Simulation summary

DFT (r2SCAN) predicts that the Σ21 (4-21)[11-2] symmetric tilt grain boundary in fcc Al has a nearest-neighbor Al-Al distance (shortest) of 2.57 Å. DFT (r2SCAN) gives the Σ3 [1-10] asymmetric tilt grain boundary joining (11-1) and (-1-15) grain faces in CsCl-type NiAl a nearest-neighbor Al-Al distance (shortest) of 2.60 Å, a minimum Al-Ni internuclear distance of 2.34 Å and a nearest-neighbor Ni-Ni distance (shortest) of 2.44 Å. rev-vdW-DF2 predicts that AlB2 (aluminum diboride) (P6/mmm) has a nearest-neighbor Al-Al distance of 3.004 Å, a shortest aluminum-boron distance of 2.389 Å and a nearest-neighbor B-B distance of 1.735 Å. DFT (r2SCAN) predicts that the Σ21 (541)[-111] symmetric tilt grain boundary in CsCl-type RuAl has a nearest-neighbor Al-Al distance (shortest) of 2.53 Å, a minimum Al-Ru internuclear distance of 2.38 Å and a nearest-neighbor Ru-Ru distance (shortest) of 2.35 Å. DFT (r2SCAN) gives the (101)[010] symmetric tilt grain boundary in θ-CuAl2 (remark: a lower structure may exist) a nearest-neighbor Al-Al distance of 2.66 Å, a shortest aluminum-copper distance of 2.38 Å and a nearest-neighbor Cu-Cu distance of 2.40 Å. DFT (r2SCAN) gives the Σ31 (651)[-111] symmetric tilt grain boundary in CsCl-type RhAl a nearest-neighbor Al-Al distance (shortest) of 2.71 Å, a minimum Al-Rh internuclear distance of 2.40 Å and a nearest-neighbor Rh-Rh distance (shortest) of 2.78 Å. DFT (r2SCAN) gives the Σ11 (332)[1-10] symmetric tilt grain boundary in L12 Al3Sc (remark: a lower structure may exist; may depend on the cell's size) a nearest-neighbor Al-Al distance (shortest) of 2.60 Å, a minimum Al-Sc internuclear distance of 2.74 Å and a nearest-neighbor Sc-Sc distance (shortest) of 3.70 Å. DFT (r2SCAN) predicts that the Σ9 (111)/(-1-15)[1-10] asymmetric tilt grain boundary in CsCl-type IrAl has a nearest-neighbor Al-Al distance (shortest) of 2.66 Å, a minimum Al-Ir internuclear distance of 2.37 Å and a nearest-neighbor Ir-Ir distance (shortest) of 2.73 Å. rev-vdW-DF2 gives D022 titanium trialuminide (I4/mmm) a nearest-neighbor Al-Al distance of 2.710 Å and a shortest aluminum-titanium distance of 2.710 Å. rev-vdW-DF2 gives Cu2Al3 (P-3m1) a nearest-neighbor Al-Al distance of 2.818 Å, a shortest aluminum-copper distance of 2.456 Å and a nearest-neighbor Cu-Cu distance of 2.888 Å. rev-vdW-DF2 predicts that TiSi2-type RuAl2 has a nearest-neighbor Al-Al distance of 2.605 Å, a shortest aluminum-ruthenium distance of 2.577 Å and a nearest-neighbor Ru-Ru distance of 3.205 Å.